DFT results

With WC, we obtain for a (001)-oriented NiH surface (No. 225) (7.4 Å film) (remark: doubtful) a DOS within ~0.2 eV of EF of 0.532 states/eV per atom.